Calculated properties

* h-BN (P63/mmc), W on B's site: HSE06 shortest W–N bond length, q = +2 1.84 Å, off-centre displacement of the W atom at charge +2 1.09 Å, shortest W–N bond length, q = +1 1.89 Å, off-centre displacement of the W atom at charge +1 1.20 Å, shortest W–N bond length, q = 0 1.91 Å, off-centre displacement of the W atom at charge 0 1.33 Å